Computed values

| crystal | space group | theory | net magnetization [μB per atom] |
|---|---|---|---|
| MnFe6Ga | P-6m2 | r²SCAN | 1.27 |
| Mn<sub>2</sub>O<sub>4</sub>H | Pmc2<sub>1</sub> | r2SCAN+U | 0.00 |